DFT results

Within DFT (r2SCAN), a Ba₇I₂F₁₂(213̄0) slab (P6̄, #174) is found to have an E_surf of 0.44 J m-2.
Within r2SCANh, Cu₁₆In₈Al₇SbS₃₂ (P4̄, #81) is found to have a computed band gap including spin-orbit coupling of 1.57 eV, a volumetric mass density of 4.23 g/cm3 and a decomposition energy ΔE_d (compound minus competing phases) of 22 meV per atom.
Fr₆ScSb₃ (P2₁/m, #11) was studied in r2SCAN+rVV10, where its compression modulus equals 15 GPa.
A Vac_Cu⁰ center in CuZn₂NiS₄ (I4̄2m, #121) was studied in DFT (r2SCAN), where its change in net spin moment caused by a single vacancy equals 0.00 μ_B.
NaAgPdCl₄ (Pcca, #54) was studied in r2SCAN+rVV10, where its volumetric mass density equals 3.89 g/cm3, its decomposition energy ΔE_d (compound minus competing phases) equals 16 meV per atom and its cohesion energy equals 3.09 eV atom⁻¹.
Within r2SCAN+rVV10, GeSb₂Te₅ (C2/m, #12) is found to have a shear modulus μ of 8 GPa and a Young's modulus E of 22 GPa.
Cr₄SiB₄ (Immm, #71) was studied in DFT (PBEsol), where its computed band-gap energy equals 0.00 eV.
Within DFT (r2SCAN), LiTi₃O₄ (C2/m, #12) is found to have a volume per atom of 9.1 Å³ per atom.